PbZn2O4 (Cmmm) | r2SCAN+U | mean atomic volume: 12.3 Å^3/atom
AgAlGeS4 (I-4) | HSE | mean atomic volume: 23.0 Å^3/atom